We ran ωB97M-V/C-PCM//B3LYP-D4 on the breaking of the Zn-Se bond in a cluster model of ZnSe, Zn(OH)(H₂O)₂-SeH, on reaction with HBr in the aqueous phase (3 additional explicit water molecules, 1 M preassociated etchant, incoming ligand binds to the metal first) (remark: this method missed its lab check; includes the metal's uptake of water; the metal may hold too few waters) and found that its G(reactant complex) − G(separated reactants) at 25 °C is -71.2 kJ/mol, its Gibbs energy of activation Δ‡G for TS1 measured from the isolated reactants (formation of the Zn-Br bond, 25 °C) is -65.9 kJ/mol, its Gibbs free energy of the intermediate (bond intact, new non-water ligand on the metal) relative to the separated reactants at 25 °C is -88.9 kJ/mol, its ΔG‡(TS2) with respect to the separated reactants for Zn–Se bond scission at 25 °C is -42.6 kJ/mol and its free energy of the product complex with respect to the isolated reactants at 25 °C is -49.0 kJ/mol.
We ran DLPNO-CCSD(T)/CBS//B3LYP-D4 plus ωB97M-V/SMD solvation on the breaking of the Si-O bond in a cluster model of SiO₂, Si(OH)₃-OSiH₃, on reaction with H₃PO₄ in the aqueous phase (3 added explicit waters, c(etchant) = 1 mol/L, along the associative path) (remark: this method missed its lab check) and found that its G(reactant complex) − G(separated reactants) at 25 °C is 20.1 kJ/mol.